When a pair of neutral Ti and Ru atoms in vacuum (lowest state found, impact parameter b = 0, vs. E_cm) is calculated with scalar-relativistic ωB97M-V (remark: not checked against measurements), the classical turning point at 1000 eV is 0.587 angstrom and the classical turning point at 3000 eV is 0.4044 angstrom.
We ran LAK ΔSCF on r2SCAN geometries on an In atom (neighbours O at 2.07, 2.12, 2.15, 2.23 and 2.28 Å; nearest metal In at 3.28 Å; 3.01 Å from the defect) at an O vacancy (charge +2; the missing O was bonded to 3 In and 1 Zn; nearest metals Zn at 1.9 Å, In at 1.9 Å, In at 2.6 Å, In at 2.9 Å and In at 3.0 Å) in amorphous In-Ga-Zn oxide (In:Ga:Zn = 3:1:2) (remark: not checked against measurements; a learned potential made the glass; without the cell's charged background, about 0.2 eV higher per unit of positive charge) and found that its In 3d core-level binding energy shift relative to the In average in the defect-free film is 0.49 eV.